yttrium ruthenium germanide (Y3Ru2Ge4) (C2/m), (010) facet, film 4.3 angstroms in thickness / GGA-PBEsol / surface energy σ: 1.60 J/m²